DFT results

At the DFT-HSE06 level, TaNbMoRh (P4mm) shows an E_f of -0.40 eV per atom.
According to DFT-PBEsol, La2Rh4NiPdB2 (I4/mmm) has a frequency of the lowest Γ-point optical mode (negative values denote imaginary frequencies) of 48.99 1/cm.
At the SevenNet-0 (machine-learned potential) level, CaGaAlSe2S2 (P21) shows a volume per atom of 25.3 Å³ per atom.
According to LDA (VWN), TaW2Ti2 (I4/mmm) has an average DOS within approximately ±0.2 eV of the Fermi level of 1.321 states/eV per atom.
According to rMS-RPBEl, Sr2BeP2 (Cmc21) has an average DOS within approximately ±0.2 eV of the Fermi level of 0.047 states/eV per atom.
According to PBEsol+DMFT, NiAg2Sn2 (P-6m2) has a long-time d-shell moment in the paramagnet (maximum over sites) of 0.040 Bohr magnetons, a max. instantaneous d moment of 0.927 Bohr magnetons and a m*/m_band of 1.112.
At the WC level, TaRhCo (P63/mmc) shows an average DOS within approximately ±0.2 eV of the Fermi level of 0.927 states/eV per atom.
At the r²SCAN+SOC level, YV2Ga2 (I4/mmm) shows a volume per atom of 17.5 Å³ per atom.